DFT results

Compound, Space group, System, Functional, Remark, Conduction-band effective mass [mₑ], measured
S6SeTeTi4, P1, -, r2SCAN+D3(BJ), doubtful, 2.35, -
cubic potassium manganese trichloride, -, -, DFT (PBEsol), doubtful, 2.73, -
Al2C6Cl10N2Se4, P-1, -, r2SCAN+D3(BJ), doubtful, 2.11, -
Br2ISc, C2/m, (001) in-plane biaxial strain of +2.4%, r2SCAN+D3(BJ), doubtful, 1.48, -
Mg2TaN3, C2/c, -, DFT-LDA, -, 0.57, -
orthorhombic ZnSiN2, Pna21, +4.5% shear strain between [001] and [100], DFT (PBEsol), -, 0.33, -
Sb2Si3S9, P63/m, +2% biaxial strain in the (0001) plane, rev-vdW-DF2, -, 0.84, -
neon, Im-3m, at a pressure of 2 GPa, LDA+SOC, -, 0.73, "Ne (solid, Fm-3m) at ambient pressure: electron mass = 0.5 m_e (from Wannier series of Xe impurity, impurity exciton spectra)"
C14H8Se2, P21/c, "+2% (100) biaxial strain, out-of-plane dimension fixed", HSE06+D3(BJ), -, 2.05, -
Al2Ga2NP3, Cm, (100) in-plane biaxial strain of -1%, TASK, -, 0.32, -
silicon(IV) oxide, P21, -, HSE06 hybrid DFT, -, 0.57, "SiO2 (amorphous): electron mass = 0.5 m_e (film, tunnelling effective mass, thermally grown thin oxide, Fowler-Nordheim tunnelling)"
marcasite ferrous disulfide, -, -, r2SCAN meta-GGA, -, 1.55, -
MgSn5O6, P4mm, -1% biaxial strain in the (001) plane, r2SCAN+D3(BJ), -, 0.37, -
C7H3BrN4, P21, at 1.5 GPa, r2SCAN+D3(BJ), -, 3.06, -
In7Te10, R32, at 3 GPa, DFT (PBEsol), -, 0.35, -
CsAgCdS2, P2/c, -, OFR2, -, 0.36, -
Ca3GeO5, P-43m, cell parameters taken from Sr3GeO5, rSCAN, -, 0.40, -
C6H3Cl2NO2, P21/m, -, PBEsol+D3, -, 2.58, -
F3O3SeTl3, R3m, -, AK13, -, 0.61, -
Pb2SSe7Sn6, Cm, (010) in-plane biaxial strain of +1%, rev-vdW-DF2, -, 0.22, -
NaNCO, Cm, -, r2SCAN+rVV10, -, 0.64, -
C6H20Cl2N2O10, C2/c, at a pressure of 3 GPa, rVV10, -, 1.34, -
CdHgMgS4Zn, Cm, -, BEEF-vdW, -, 0.14, -
NaTlIn2Cl4, P2/m, -, HSE06 hybrid DFT, -, 0.46, -